Calculated properties

Q: What does PBEsol give for Y replacing Th in Th3P4-type Th$_3$As$_4$ (1 in 12)?
A: The calculated occupied-unoccupied gap is 0.000 eV.

Task: estimate the HSE12 result for a neutral Se-on-Zr antisite defect (next to 1 S, 4 Se and 1 Te) in a sheet of Zr$_3$S$_2$Se$_3$Te (27-atom cell).
Answer: calculated maximum gap around the Fermi energy 1.136 eV and calculated occupied-unoccupied gap 1.136 eV

Task: estimate the HSE06 result for a neutral Mg-on-Co antisite in MgCoNi2C (P4/mmm) (30-atom cell, from the pure elements) (remark: doubtful: it includes the strain energy of another functional's geometry).
Answer: formation enthalpy 0.66 eV

Q: What does PBEsol give for N substituting for O (site 2 of 3) in NaGeSbO5 (C2/c) (1 in 20)?
A: The substitution energy is 4.83 eV.

Q: What does HSE06 give for a (110)-oriented surface of lanthanum monoxide (LaO) (I-43m) (10.5 Å film)?
A: The vacuum work function is 2.33 eV.

Q: What does SevenNet-l3i5 (machine-learned potential) give for a neutral Al-on-Co antisite in Ti2Mn2Co2GaAl (P-4m2) (32-atom cell, from the pure elements)?
A: The formation enthalpy is 0.61 eV.

Q: What does r2SCAN+rVV10 give for MgFeF$_4$ (001) (C2/c) (3.6 Å film)?
A: The E$_{vac}$ − E$_{CBM}$ is 4.03 eV.

Q: What does PBEsol give for NbRh (001) (Pmma) (9.6 Å film)?
A: The calculated energy band gap is 0.00 eV.
Experiment gives bulk NbRh (L1_0, P4/mmm) a band gap of 0 eV (a metal, no gap).

Q: What does HSE06 give for Ba$_2$CdAsBi (110) (Cmc2$_1$) (13.7 Å film)?
A: The average nearest-neighbour interatomic distance is 2.935 Å, the slab thickness between the outermost nuclei is 13.52 Å and the minimum distance between any two atoms is 2.644 Å.

Task: estimate the r2SCAN result for Re substituting for Mo (next to 2 Mo and 6 V) in V3Mo4 (R-3) (1 in 16).
Answer: lattice parameter a 11.48 Å, unit cell dimension c 5.323 Å, average distance from the dopant site to its 8 nearest neighbors 2.657 Å and relative change in volume per atom -0.206 %

Task: estimate the r2SCAN result for LiScPdSn (110) (F-43m) (6.8 Å film).
Answer: E$_{surf}$ 1.18 J m⁻²

Q: What does r2SCAN+D4 give for CsO$_3$Br (11-20) (R3m) (9.7 Å film)?
A: The E$_{surf}$ is 0.27 J m⁻².

Q: What does HSE06 give for Ta substituting for Zr in NaZr2AsTe2 (R-3m) (1 in 8)?
A: The substitution energy is 2.10 eV.

Q: What does SevenNet-0 (machine-learned potential) give for neutral interstitial C in Mg$_5$Y (R32) (24-atom cell, Mg-rich)?
A: The formation enthalpy is 0.62 eV.

Task: estimate the PBEsol result for Fe$_4$Pt$_3$Ni (110) (P4/mmm) (7.5 Å film).
Answer: average nearest-neighbour interatomic distance 2.525 Å, slab thickness between the outermost nuclei 5.683 Å and minimum distance between any two atoms 2.355 Å

Q: What does PBEsol give for Mg$_2$Zn$_3$S$_3$Te$_2$ (11-20) (R3m) (8.2 Å film)?
A: The E$_{surf}$ is 0.37 J m⁻².